cubic BiNiTe [#198] / hybrid DFT (HSE06) / calculated band-gap energy: 0.00 eV